Crystal & System & Method & Remark & Equilibrium defect charge state across the full band gap of GaAs [e] \\
\hline
As dangling bond (backed by two Ga and one Al) with added NH2 near the interface of Al2O3 on As-terminated GaAs(001) & 1.0 Å from interface 2 on the GaAs side, bottom As-terminated GaAs(001) surface in contact with Al$_{2}$O$_{3}$ & r²SCAN & one site in one model; shallow levels aren't counted; a lower structure may be missing; the passivant also bonds to other atoms & 0.00 \\